compound & space group & functional & result \\
\hline
CuC$_{6}$O$_{6}$S$_{2}$F$_{4}$·6H$_{2}$O & P-1, no. 2 & r²SCAN+rVV10 shifted to the HSE06 gap & threshold energy for direct absorption of 1 per micrometer 5.70 eV; computed blueshift of the absorption onset from the bandgap 1.54 eV; threshold energy for direct absorption of 10 per micrometer 6.35 eV; optical absorption coefficient for vertical transitions at a wavelength of 589 nm 0.00 per μm; theoretical maximum power conversion efficiency of a 0.5 μm thick solar cell from direct absorption 0.0 % \\
CaMn2(P2O7)2 & P1 & r²SCAN+U & m$_{e}$* along b 2.0 m0; m$_{e}$* at 2° from the (100) plane normal 32 m0 \\
Ba6Si2Sb & Immm & r2SCAN & average QTAIM atomic volume of Ba 37.0 Å^3; average QTAIM atomic volume of Si 39.2 Å^3; average QTAIM atomic volume of Sb 64.8 Å^3 \\
La$_{2}$Mg$_{3}$Zn$_{2}$ & C2/m, no. 12 & r2SCAN & volume-normalised absorption cross-section of a small spherical particle in water over 400–700 nm 19 μm²/μm³; volume-normalised absorption cross-section of a small spherical particle in water over 700–1350 nm 4.4 μm²/μm³ \\
half-Heusler CePdBi & - & r²SCAN+rVV10 shifted to the HSE06 gap & optical absorption coefficient for vertical transitions at a wavelength of 589 nm 33 per μm; theoretical maximum power conversion efficiency of a 0.5 μm thick solar cell from direct absorption 9.9 % \\
Ag5BS4 & Pmmn & r2SCAN & interband absorption onset energy 1.01 eV; solar absorptance of an opaque sample 70 %; VLT (10 nm film) 54 %; hyperbolic bandwidth 0.00 eV; absorptive part ε$_{2}$ of the interband dielectric function averaged from 800 to 2500 nm 1.6 \\
Cs$_{2}$Fe$_{2}$Br$_{7}$ & Cm, no. 8 & r²SCAN+U+rVV10 & computed minimum vertical gap between the valence and conduction bands 1.48 eV \\
Mg8AgAu2 & Immm & r2SCAN & average partial charge on magnesium by Bader partitioning 1.43 e; average partial charge on silver by Bader partitioning -3.61 e; average partial charge on gold by Bader partitioning -3.93 e \\